DFT results

At the TPSS level, monoclinic HfSiC2 (Cm) (remark: doubtful) shows an effective mass of electrons of 0.74 m₀.